Computed values

* Mg2CoNb2O8 in C2/c, no. 15: r²SCAN (remark: the magnetic order is undecided) total magnetic moment per atom 0.2 Bohr magnetons per atom
* La3HgO2 in C2/m, no. 12: r²SCAN (remark: the magnetic order is undecided) total magnetic moment per atom 0.0 Bohr magnetons per atom